When C2HgN2 [I-42d] (+4.5% shear strain between [110] and [001]) is calculated with optB88-vdW, the hole mass (harmonic mean over directions) is 2.157 m_e. When ClCs2N3 [P4/mbm, No. 127] is calculated with r2SCAN (remark: doubtful), the hole mass (harmonic mean over directions) is 2.765 m_e. We ran GLLB-SC on F6NaTa [P4_2/mcm, No. 132] (+4.5% shear strain between [001] and [110]) and found that its hole mass (harmonic mean over directions) is 6.810 m_e. We ran r2SCAN on Al2Ga3P2Sb3 [I-4m2, No. 119] and found that its hole mass (harmonic mean over directions) is 0.156 m_e, its shear modulus (Hill average) is 39.87 GPa, its Young's modulus (Hill average) is 99.47 GPa, its elastic constant C11 is 127.2 GPa and its elastic constant C12 is 23.31 GPa.